Calculated properties

TaAl5 [P6322], (11-20) surface by r2SCAN+rVV10 → surface formation energy 1.6 J m⁻²
Ge<sub>2</sub>Se<sub>3</sub> [P-3m1] by isotropic Eliashberg theory in PBEsol → T<sub>c</sub> (isotropic Migdal–Eliashberg) 3.4 K
NiO<sub>10</sub>P<sub>2</sub>Ti<sub>2</sub> [P2<sub>1</sub>/c], temperature: 300, grain: 20, mass of: Ni, mass: 26.0 by Boltzmann equation in r2SCAN+U, with Ni's mass set to 26 (remark: without scattering by spins) → lattice thermal conductivity along the b axis at room temperature (BTE, r2SCAN+U) with the atomic mass of one element modified 6.09 W/(m·K), r²SCAN+U Boltzmann transport lattice thermal conductivity κ<sub>lat</sub> along c at room temperature with one element assigned a different mass 5.90 W/(m·K), directionally averaged κ<sub>L</sub> (300 K, 20 nm grains, r²SCAN+U phonon BTE, one element's mass modified) 3.05 W/(m·K)
C<sub>3</sub>In<sub>2</sub>N<sub>6</sub> [R-3c] by r2SCAN meta-GGA → ΔE<sub>f</sub> 0.0 eV/atom